Calculated properties

Within r²SCAN, MnPd9Pt2 (P4/mmm) is found to have a net magnetic moment μ of 0.6 μB per atom.